First-principles data

Compound & Space group & Case & Method & Remark & Result \\
\hline
Cl_i in a-In-Ga-Zn-O (In:Ga:Zn = 2:1:1) & - & at a site where it rests at charge -1 as a chloride ion, with Cl bonded to Zn at 2.42 Å, In at 2.55 Å, Zn at 2.69 Å, Fermi level at the conduction band minimum, against ½Cl2 & HISS & a learned potential made the glass; not checked against measurements; one site in one model & energy of formation for charge state -1 -1.72 eV \\
zinc blende ZnS & - & Al_{Zn}-Ag_{Zn} pair, charge state 0 & DFT (r2SCAN) & - & mean Bader charge on 2 Zn atoms at 5.0 Å from the defect centre 0.94 e; mean Bader charge on 2 Zn atoms at 5.1 Å from the defect centre 0.94 e; Zn Bader charge (one atom, 5.7 Å from the defect center) 0.94 e \\
trinickel aluminide & Pm3̄m, No. 221 & I trapped at a vacancy of Ni & PBEsol on rescaled r²SCAN geometries & not checked against measurements; run without spin, though r2SCAN would give the crystal moments; the lowest interstitial has a host atom off its site, which may take a high barrier to reach; in the undisturbed crystal it would dissolve less, bind to vacancies much more strongly and perhaps move faster; the small cell strains the interstitial, raising its energy & log₁₀(N_vac/N_host) for a trapped I fraction of 0.5 at T = 100 °C -69.0; log₁₀(N_vac/N_host) for a trapped I fraction of 0.5 at T = 400 °C -37.9; log₁₀(N_vac/N_host) for a trapped I fraction of 0.5 at T = 800 °C -23.4 \\
Ge (Fd-3m) with V on 3.12% of the Ge sites (1.4×10²¹ cm⁻³) & - & periodic array of neutral dopants, at the undoped r2SCAN lattice, no spin-orbit coupling, conduction band edge taken at L & LAK on r²SCAN geometries & the same calculation in HSE06 missed its lab check & band-filling shift of the absorption edge for as many holes in the rigid bands of the dopant-free host 0.877 eV; optical mass m_opt of the pristine host in the rigid-band approximation (RBA) at equivalent hole doping 0.327 mₑ; unscreened plasma energy of the undoped host in the rigid-band approximation at the same hole concentration 2.40 eV \\
scandium trialuminide & Pm3̄m, No. 221 & randomly placed interstitial F atoms, mean over directions with stationary atoms, 12.0 defects for every 100 sites of the host lattice & r²SCAN + Kubo-Greenwood on PBEsol geometries & not checked against measurements; the interstitials may not be on their most stable site; not fully relaxed & residual electrical resistivity 125 μΩ·cm; concentration-normalised residual resistivity of the defects 10 μΩ cm per % of sites \\
WN & Pm-3m & Os on N's site & PBEsol on r²SCAN geometries & not checked against measurements & dissolution energy of Os with bulk Os and N₂ as reference states 3.41 eV \\
clean Pd(111) & - & N atom (bonded to 2 H and C) of intact adsorbed aniline, coverage 0.95 × 10¹⁴ cm⁻² & PBEsol ΔSCF on r²SCAN+rVV10 geometries & its lab check passed, but had no case like this & N 1s binding energy (referenced to the Fermi level, calibrated to one measured line) 399.02 eV \\
ruthenium & P6₃/mmc, No. 194 & ordered alloy with Mg on 1 of 16 Ru sites, P6̄m2 Ru₁₅Mg cell, zero net charge, [0001] tensile loading, transverse and shear stresses relaxed & DFT (r2SCAN) & run without spin, though a magnetic state lies lower at the highest stress & bond length d of the most stretched Ru–Ru pair at a tensile strain of 12.5% 3.055 Å; bond length d of the most stretched Ru–Ru pair at a tensile strain of 15% 3.143 Å; bond length d of the most stretched Ru–Ru pair at a tensile strain of 17.5% 3.225 Å; bond length d of the most stretched Ru–Ru pair at a tensile strain of 20% 3.307 Å \\
aluminum migration along a Σ5 [001](310) symmetric tilt grain boundary of bcc-Mo & - & - & RPBE & the same calculation in r2SCAN missed its lab check & solute segregation energy from the preferred site in bulk molybdenum (negative for binding) -0.12 eV \\
Al at the coincidence interface of Ir(111) with Al-terminated α-Al2O3(0001) & - & one impurity atom per 0.77 nm², near-coincidence match of 3:1 surface cells, in-plane rotation 30°, misfit accommodated by straining Al₂O₃ -1.1% and -1.1% & DFT (r2SCAN) & this method missed its lab check; an idealized interface, with no sites tried inside the Al2O3; the cell's two interfaces act on each other across the thin layer & effect of solute on work of separation, per solute atom, Rice-Wang (positive = cohesion-enhancing, negative = embrittling), Ir-side fracture surface carrying the solute 0.55 eV; areal change in interface separation energy caused by the solute, solute left on the Ir surface 0.11 J m⁻² \\
zinc blende indium phosphide & F4̄3m, No. 216 & V_{P}-Mg_{In} pair, most favourable atomic arrangement for each defect charge & DD-r²SCAN & - & E(0/2+) - E_VBM 0.41 eV; pressure coefficient of the (+2/0) transition level relative to the valence band maximum -107 meV/GPa; d(EC − ET)/dp, +2/0 level 194 meV/GPa \\
NbCl₅ on clean monoclinic HfO₂(1̄11) & - & intact molecule, surface coverage 0.76 nm^-2 & ωB97M-V//r²SCAN+rVV10 & not checked against measurements; at best metastable, as a reacted form is lower in r2SCAN+rVV10 & binding energy to the surface (negative if bound) -3.67 eV \\
amorphous SiO₂ with a surface OH density of 4.1 nm⁻² & - & surface Si atom (bonded to 3 O, and to N of the adsorbate; 1.7 Å below the adsorbate-free surface's top heavy atom) beside adsorbed atomic N, coverage 0.69 × 10¹⁴ cm⁻² & r²SCAN+rVV10 & one small patch, and a learned potential made the glass; the surface is metastable, as it has a lower form; a bond of the surface opens & min. Si-O bond distance 1.61 Å; largest bond length d(Si–O) 1.63 Å; surface–adsorbate Si–N bond length 1.76 Å \\
zinc blende Al0.75Sc0.25N with Ca on 4.17% of the cation sites and Hf on 4.17% of the cation sites & - & stress-free, one quasi-random Al32Sc12Hf2Ca2N48 cell & r²SCAN+rVV10 & - & ECN of Al 4.0; average first-shell bond length of Al 1.914 Å; ECN of Sc 3.9; average first-shell bond length of Sc 2.066 Å; ECN of Ca 4.0; average first-shell bond length of Ca 2.239 Å \\
clean Al(111) & - & C atom (in C2H5; bonded to 2 H and C, and to Al of the surface; one of 2 alike) of the adsorbed product of the step ZnEt* → Zn* + Et* (earlier: ZnEt2 dissociates at its bond to Et), coverage 0.91 × 10¹⁴ cm⁻² & PBEsol ΔSCF on r²SCAN+rVV10 geometries & not checked against measurements; the product may have lower forms & C 1s core-level shift vs. C bonded to 3 H and C in gaseous DEZ (adsorbate-free surface work function added) -2.91 eV \\
AlN(0001) with H background coverage around the reaction site & - & reaction C2H5* + H* → C2H6(g) (recombinative desorption) at two neighbouring top atoms (Al-C2H5 and Al-H), 0.75 ML H coverage, 1.00 nm² surface cell & r²SCAN+rVV10 & not checked against measurements & reaction energy to the separated products 2.77 eV \\
β-Si₃N₄(0001) with Cl and NH coverages of 6.0 and 6.0 nm⁻² & - & etch step (*N)2(*NH)SiCl + HF(g) + HF(g) → (*N)2SiClF + *NH2 + HF(g) (HF breaking the Si-N back bond (to *NH), with a second HF as the proton's relay), in-plane cell area of 1.50 nm² & HSE06-D3(BJ)//r²SCAN+rVV10 & not checked against measurements & energy change on co-adsorbing the two unreacted molecules (negative means bound) -0.49 eV \\
hafnon (hafnium silicate) & - & Sc_{Hf}, charge state -1 & DFT (r2SCAN) & such values missed their lab check; the frozen core may make Si's shifts 10 to 20% too large & initial-state EB(defective) − EB(pristine) for Si 2p, averaged over 2 atoms 3.0 Å from the defect center -0.49 eV; initial-state shift in Si 2p core-electron binding energy (ΔCEBE) from its perfect-crystal value, for a single atom 3.6 Å from the defect center -0.39 eV \\
bixbyite indium oxide & Ia3̄, No. 206 & Ca_{In}, In site in a shell of 6 O, mean radius 2.18 Å, charge states 0 and -1 with net moments of 1 μB and 0 μB respectively & hybrid DFT (HSE06) & the same atoms are lower as another defect; such values missed their lab check & effective vibrational quantum ħΩ at charge 0 along the generalized coordinate Q between charge states 0 and -1 23 meV; reorganisation energy λ for q = -1, starting at the q = 0 equilibrium geometry 1.22 eV; Huang–Rhys factor in charge state -1, starting from the geometry of charge state 0 34; effective vibrational quantum ħΩ at charge -1 along the generalized coordinate Q between charge states 0 and -1 32 meV; luminescence band width at 0 K for capture of an electron by the defect with charge 0 0.51 eV \\
rhodium silicide & Pnma, No. 62 & interstitial Mn (Mnᵢ) diffusion, c > a > b & DFT (r2SCAN) & - & manganese Bader net charge in the minimum-energy state 0.35 e; μ(Mn) in the lowest-energy state 2.88 μ_B; defect-induced volume change upon relaxation, lowest-energy state 16.7 Å³; nearest manganese-silicon separation in the lowest-energy state 2.21 Å; nearest manganese-rhodium separation in the lowest-energy state 2.47 Å \\
bilayer of α-In2Se3-type Al2Se3 (fourfold side down) midway between AbBcA BaAcB and AbBcA CbBaC stacking & - & stacking written from the bottom layer up, anion sites capitalized & rev-vdW-DF2 & not checked against measurements; rough, as the gap is nearly or fully closed; sensitive to the choice of valence shells & E_rel (reference: AbBcA BaAcB stacking) 15.75 meV per unit cell; distance from the top atomic plane of the lower layer to the bottom atomic plane of the upper layer 3.369 Å \\
Si₀.₅Ge₀.₅(100)-(2×1), with one Cl on each dimer atom & - & etch step (*Ge)2SiCl2 + Cl(g) → (*Ge)SiCl3 + *Ge• (Cl• breaking the Si-Ge back bond, from the Si side; once the site has reacted with 1 Cl2), bonded neighbors of one Si in the initial state: Cl (2.03 Å), Cl (2.09 Å), Ge (2.37 Å), Ge (2.43 Å), lateral cell area 1.22 nm² & rev-vdW-DF2//r²SCAN+rVV10 & r2SCAN+rVV10 missed its lab check on barriers; a higher saddle may lie on the way; includes the strain of a crowded layer; one random arrangement of the alloy; semilocal DFT tends to lower or remove radicals' barriers; the path was followed in a higher electronic state; the saddle covers only a later part of the step; the saddle may be that of another motion; without the halogen atom's spin-orbit coupling & energy of the TS referenced to the separated reactants -0.57 eV \\
cubic (B1) AlN with 12.5% Mg on the cation sublattice and 4.17% compensating vacancies on the N sublattice & - & fully relaxed, single Al₄₂Mg₆N₄₆ SQS & DFT (r2SCAN) & the same calculation in r2SCAN+rVV10 missed its lab check & ΔE relative to wurtzite 234.7 meV per formula unit \\
clean Co(0001) & - & ordered monolayer of the alcohol C18H38O (R-OH → RO* + ½ H2, R = octadecyl), packing density 3.81 molecules/nm², 1 per supercell & optB88-vdW on rev-vdW-DF2 geometries & not checked against measurements; noisy by about 0.05 eV & work function Φ of the uncoated substrate 5.24 eV \\
protolytic elimination of HF from RuOF₄ + HBr to form RuOBrF₃ in the gas phase & - & - & ωB97X-D3(BJ) & - & Ru-Br bond length in the first product (bond formed by the reaction) 2.34 Å; Mayer's bond order for the new ruthenium-bromine bond in the first-listed product 1.09; partial atomic charge (Hirshfeld) on Ru in product 1 0.88 e; new H–F bond length in the second product 0.93 Å; Mayer bond index for the H-F bond formed in the second product 0.97 \\
amorphous Ga-Zn-O with Ga:Zn = 2:1 & - & O atom (bonded to 1 Ga and 2 Zn; 2.23 Å from the defect) at interstitial H (charge -1; as a hydroxyl; nearest metals Ga at 2.4 Å, Zn at 2.5 Å, Zn at 3.1 Å, Ga at 3.1 Å and Zn at 3.2 Å) & DFT (r2SCAN) & not checked against measurements; a learned potential made the glass; it may ionize in a larger cell; metals trap two of the electrons; without the cell's charged background, about 0.2 eV higher per unit of positive charge; with the core hole its sign may differ & initial-state O 1s core-level binding energy shift relative to the O average in the defect-free film -0.10 eV; O 1s BE shift (initial state only, same atom, defective minus pristine) -0.15 eV \\
amorphous MgAl2O4 & - & reaction Al-O + HF → Al-F + H-O of one molecule with one Al-O bond, at one 1.73 Å bond picked as typical, with the attacked Al bonded to 4 O, and the leaving O to 2 Al and 2 Mg at angles of 118°, 127° and 130° to the bond & r²SCAN+rVV10 & a learned potential made the glass; the molecule falls apart with no barrier; the attacked bond doesn't fully break & computed cell bandgap at the Γ point after the reaction 4.18 eV \\
rhodium & Fm3̄m, No. 225 & (7 5 -1) surface, vicinal to (110), no surface reconstruction & r²SCAN+rVV10 on rescaled PBEsol geometries & not checked against measurements; run without spin, though a magnetic state lies lower & workfunction 4.66 eV \\
wurtzite ZnO & P63mc & Pd on Zn's site, charge 0, spin 1, about Cs symmetry, nucleus: Zn with 4 O at 1.96 to 1.99 Å, 3.12 Å from the atom with the most spin, mean of 2 alike & hybrid DFT (HSE06) & the isotropic part lacks core polarization & a_iso(⁶⁷Zn) -1.87 MHz; ⁶⁷Zn anisotropic hyperfine constant b (A∥ = a + 2b) -0.19 MHz \\
AlH3(N(CH3)3) adsorbed on Al/Co-terminated CoAl(110) precovered with 3.3 PF3 per nm² & - & 0.91 nm² cell & rev-vdW-DF2 & - & q_Bader(ads) 0.46 e; ΔWF on adsorption -1.91 eV; maximum harmonic vibrational wavenumber of the adsorbate 3107 cm^-1 \\
clean Ir(111) & - & ordered monolayer of the thiol C12H10S (R-SH → RS* + ½ H2, R = biphenyl-4-yl), packing density 4.49 molecules/nm², 2 per supercell & rev-vdW-DF2 & - & average number of bonds formed with the substrate 3 per molecule; average S–Ir bond length (molecule–surface) 2.50 Å \\
titanium monosilicide & Pnma, No. 62 & neutral V_{Si}, chemical-potential range limited by precipitation of the pure elements or by vacancies forming spontaneously, without other compounds as competing phases & PBEsol on r²SCAN geometries & not checked against measurements & defect formation energy (Ti-rich) 1.30 eV; defect formation energy (Si-rich) 3.01 eV \\